First-principles data

Task: estimate the B2GP-PLYP-D3(BJ)//ωB97X-D3(BJ) result for the gas-phase dissociative ionization e⁻ + Zr(tBu)(OMe)3 → Zr(OMe)3 + tBu⁺ + 2 e⁻ (remark: not checked against measurements).
Answer: thermochemical threshold energy at 0 K 9.38 eV

Task: estimate the r²SCAN result for V_O near the interface of orthorhombic HfO₂ with its (100) face on amorphous Al₂O₃ (site 0.8 Å inside orthorhombic HfO₂, counted from interface 1, coordinated to 1 Al and 2 Hf) (remark: one site in one model; the same calculation in HSE06 missed its lab check).
Answer: transition level above valence band of orthorhombic HfO2 (+2/+1) 3.69 eV and transition level above valence band of orthorhombic HfO2 (+1/0) 3.91 eV

Q: What does HSE06 give for the Hf(Al)–S(N) pair in 2H-AlN (most favourable atomic arrangement for each defect charge) (remark: not checked against measurements)?
A: The lowest principal value of the elastic dipole (positive if it expands the crystal) (charge 0) is 26.1 eV, the middle principal value of the elastic dipole (positive if it expands the crystal) (charge 0) is 28.9 eV and the highest principal value of the elastic dipole (positive if it expands the crystal) (charge 0) is 28.9 eV.

Q: What does B3LYP-D4/C-PCM with no outer waters give for aqueous [Mn(C2O4)(H2O)4]⁺ (octahedral, quintet, ligand bound by 2 carboxyl O; ligand, in any protonation state: oxalate)?
A: The O-H bond length of the most positive H is 0.974 Å, the zero-point energy is 327.6 kJ/mol and the coordination number of Mn is 6.

Task: estimate the PBEsol result for the N(S)–Nb(Mo) pair in 2H-MoS₂ (P6₃/mmc, hexagonal) (2H, expt. lattice constants, q = -1, Cs defect symmetry).
Answer: mean distance from N to 2 Mo neighbours (for the defect's N) 1.998 Å

Q: What does HSE06 + transition-state theory with a kT/h prefactor give for the •Ge≡Ge3 defect near the SiO₂/Ge(001) interface (1.1 Å into the Ge from interface 2, total charge 0, reaction: Ge-H → bare Ge + H in a nearby bond) (remark: one path at one site in one model; not checked against measurements)?
A: The log10 of the zero-point-corrected forward rate per second (at 125 °C) is -11.4 and the log10 of the zero-point-corrected forward rate per second (at 400 °C) is -1.2.

Q: What does TASK on r2SCAN geometries give for InGaZnO₄ (R3m) doped with lanthanum to 7.7×10²⁰ atoms/cm³ (6.25% of the gallium sites) (crystal with separate Ga and Zn layers, neutral dopants in a periodic supercell, undoped r2SCAN lattice parameters, without SOC) (remark: not checked against measurements)?
A: The shift of the valence band edge on doping (aligned at the host's cores) is 0.019 eV, the spectral weight kept by the valence band edge is 96 %, the share of the valence band edge on La is 0.1 %, the shift of the conduction band edge on doping (aligned at the host's cores) is 0.093 eV, the spectral weight kept by the conduction band edge is 94 % and the share of the conduction band edge on La is 0.5 %.

Q: What does r²SCAN give for H at an interstitial site in amorphous Sn-Zn oxide (Sn:Zn = 1:1 at. ratio) (q = -1, hydroxyl with O–Zn = 1.95 Å and O–Sn = 2.17 Å, next O at 1.67 Å from H) (remark: a learned potential made the glass; this method's wavenumbers just missed their lab check)?
A: The harmonic O-H stretch wavenumber is 3110 cm-1, the O-H bond length is 0.995 Å and the Bader charge of H is 0.62 e.

Q: What does HSE06 give for Nb on Zr's site next to interstitial O in monoclinic ZrO2 (P21/c) (in its lowest form at each charge) (remark: not checked against measurements)?
A: The relaxation volume (charge -1, Fermi level at the valence band top) is -3.4 Å³, the relaxation volume (charge -1, Fermi level at the conduction band bottom) is -2.9 Å³, the slope of the formation energy with tensile biaxial strain in the (001) plane (charge -1, Fermi level at the valence band top) is 81 meV/% and the slope of the formation energy with tensile strain under uniaxial stress along [100] (charge -1, Fermi level at the valence band top) is 65 meV/%.

Task: estimate the r²SCAN result for polar orthorhombic (Pca21) Hf0.5Zr0.5O2 with La on 12.5% of the cation sites and Mo on 6.25% of the cation sites (stress-free, one quasi-random Hf13Zr13La4Mo2O64 cell, single domain, axis 1 the long one and 3 along the polarization as counted from fluorite) (remark: not checked against measurements; uncertain, as one strain is very soft).
Answer: piezoelectric constant d33 -3.8 pm/V, piezoelectric constant d31 -14.1 pm/V, piezoelectric constant d32 1.1 pm/V, piezoelectric constant d15 -7.7 pm/V and piezoelectric constant d24 8.2 pm/V

Q: What does transition-state theory with Eckart tunneling on ωB97M-V//ωB97X-D3(BJ) give for the gas-phase reaction Hf(CH3O)(MeCp)2(CH3) + SiH(NH2)3 → HfH(MeCp)2(CH3) + Si(NH2)3(OCH3) (second reactant: a molecular model of a hydride on nitride; surface modeled: silicon nitride) (remark: not checked against measurements; part of the path wasn't followed, so the barrier may be higher)?
A: The log10 of the reaction probability per collision (100 °C, high-pressure limit) is -9.5, the log10 of the reaction probability per collision (200 °C, high-pressure limit) is -9.0, the log10 of the reaction probability per collision (300 °C, high-pressure limit) is -8.7 and the log10 of the reaction probability per collision (400 °C, high-pressure limit) is -8.5.

Q: What does r²SCAN give for Th diffusion along the coincidence interface of Ir(111) with Si-terminated 3C-SiC(111) (matched at 4:3 surface cells, rotated by 30°, SiC strained by 1.9% and 1.9%) (remark: this method missed its lab check; an idealized interface)?
A: The migration barrier of the pair of substitutional Th and a vacancy on Ir sites (along [-101]) is 3.29 eV and the migration barrier of the pair of substitutional Th and a vacancy on Ir sites (along [1-21]) is 3.29 eV.